Pt2Sc5Te2 [No. 64]
functional: r2SCAN meta-GGA
magnitude of the Sc spin magnetic moment with spin-orbit coupling: 0.13 μ_B

MnLi2KBr6 [No. 2]
functional: HSE06 hybrid DFT
calculated band gap: 1.31 eV

NpPbCsCl6 [No. 74]
functional: r2SCAN+U
electric field gradient Vzz at Cs: -3.90 ×10²¹ V/m²
(Vxx − Vyy)/Vzz at the Cs site: 0.22
abs(CQ) for Cs: 0.324 MHz
frequency of the uppermost Cs NQR line: 0.069 MHz
electric field gradient Vzz at Pb: -13.7 ×10²¹ V/m²
(Vxx − Vyy)/Vzz at the Pb site: 0.59

Y3PN5 [I4/mcm]
functional: r2SCAN meta-GGA
net magnetic moment μ: 0.08 μB/atom

Ru4YP2 [No. 136]
functional: r2SCAN meta-GGA
dNN(Ru–P): 2.37 Å
dNN(Y–P): 2.89 Å

PdAsSe4 [P2/m]
functional: r2SCAN+rVV10
C11: 120 GPa
C12: 40.6 GPa
C13: 21.4 GPa
C22: 116 GPa
C23: 18.5 GPa
C33: 39.8 GPa

GaPdSc3 [No. 63]
functional: r2SCAN meta-GGA
interstitial electron count per f.u.: 0.25

SnTiSe [No. 129]
functional: r2SCAN meta-GGA
PDOS(EF) of titanium 3d orbitals per eV per atom of Ti: 0.92
PDOS(EF) of tin 5s orbitals per eV per atom of Sn: 0.018
PDOS(EF) of tin 5p orbitals per eV per atom of Sn: 0.086
PDOS(EF) of selenium 4p orbitals per eV per atom of Se: 0.047